Simulation summary

crystal & space group & system & functional & remark & result \\
\hline
IrAl intermetallic & Pm$\bar{3}$m & nitrogen atoms inserted at random interstitial positions, 6.1 per 100 lattice sites, begun on the site that a learned potential chose & PBEsol & the interstitials may not be on their most stable site; many interstitials left their starting site & typical spacing from one nitrogen atom to the closest other nitrogen atom 3.15 Å; typical nearest-neighbor distance from N to Al 1.86 Å; typical nearest-neighbor distance from N to Ir 2.00 Å; typical spacing from one aluminum atom to the closest other aluminum atom 2.93 Å; typical nearest-neighbor distance from Al to Ir 2.51 Å; typical spacing from one iridium atom to the closest other iridium atom 2.91 Å \\
columbium & Im$\bar{3}$m & nitrogen atoms inserted at random interstitial positions, 6.0 per 100 lattice sites & PBEsol & - & typical spacing from one nitrogen atom to the closest other nitrogen atom 4.05 Å; typical nearest-neighbor distance from N to Nb 2.02 Å; typical spacing from one niobium atom to the closest other niobium atom 2.77 Å \\
amorphous W72B18N10 & - & melt-quenched & PBEsol & a learned potential made the glass & representative N-to-nearest-N distance 3.06 Å; typical distance from N to its nearest B neighbor 2.96 Å; typical distance from N to its nearest W neighbor 2.03 Å; representative B-to-nearest-B distance 2.19 Å; typical distance from B to its nearest W neighbor 2.23 Å; representative W-to-nearest-W distance 2.64 Å \\
amorphous phase of W$_{54}$B$_{36}$N$_{10}$ & - & melt-quenched & PBEsol & some light atoms bonded to each other; a learned potential made the glass & representative N-to-nearest-N distance 2.71 Å; typical distance from N to its nearest B neighbor 2.79 Å; typical distance from N to its nearest W neighbor 2.01 Å; representative B-to-nearest-B distance 1.76 Å; typical distance from B to its nearest W neighbor 2.22 Å; representative W-to-nearest-W distance 2.69 Å \\